First-principles data

Compound, Symmetry, System, Theory, Remark, Computed bandgap [eV], measured
Tl2ZnF4, I4/mmm, +2% biaxial strain in the (001) plane, DFT-HSE06, -, 4.99, -
CrRuFe2, P4/mmm, -, revTPSS, doubtful, 0.00, -
chalcopyrite CdSnP2, I-42d, -, PBEsol+D3(BJ), -, 0.33, "band gap 1.17 eV (chalcopyrite, direct, lowest interband transition A)"
Ti7P3, P6_3mc, -, DFT-PBEsol, -, 0.00, -
AgTaO3, C2/m, -, DFT-HSE06, -, 3.26, -
TaNb5C3Se6, Cm, -, DFT-r2SCAN, -, 0.00, -
NaCdPS4, I-4, -, evGW0@r²SCAN, -, 4.77, -
Nb8Mo6FeNi, Fmmm, at 9 GPa, DFT-r2SCAN, -, 0.00, -